Simulation summary

Calculations on Hf2Zr2NbN5 in I4mm with r2SCAN meta-GGA yield a volume of 11.6 Å^3/atom. With WC, we obtain for the (110) surface of CdSiSb2 in I-42d (9.0 Å film) an ionisation energy of 4.62 eV.